{"formula": "BaCd2Sn2", "sg": "No. 139", "xc": "r2SCAN", "E_compound − E_competing phases [meV/atom]": 5, "electronic DOS g(EF) [per eV per atom]": 0.19}
{"formula": "Ca4In2Te5", "sg": "R-3m", "xc": "r2SCAN", "E_compound − E_competing phases [meV/atom]": 36, "atomization energy per atom [eV atom⁻¹]": 3.68}
{"formula": "K2Te3", "sg": "No. 62", "xc": "r2SCAN+rVV10", "E_compound − E_competing phases [meV/atom]": -29}
{"formula": "C2Ca5La", "sg": "No. 129", "xc": "r2SCAN", "E_compound − E_competing phases [meV/atom]": -12}